First-principles data

Calculations on AlOBr (Pmmn, orthorhombic) with PET-OMAD-S+D3(BJ) (machine-learned potential) yield a cell volume per atom of 15.8 Å3/atom.